| crystal | space group | case | method | result |
|---|---|---|---|---|
| tetragonal PtRhNiAl3 | No. 99 | -2.4% uniaxial strain along [110] | GGA-PBEsol | volume 13.0 Å³ per atom |
| orthorhombic CoRuNi2 | No. 25 | Pmm2 order | BEEF-vdW | density of states within about 0.4 eV of the Fermi level 1.391 states/eV per atom; spin polarisation near the Fermi level -25.17 %; largest spin moment on one atom 1.555 μB |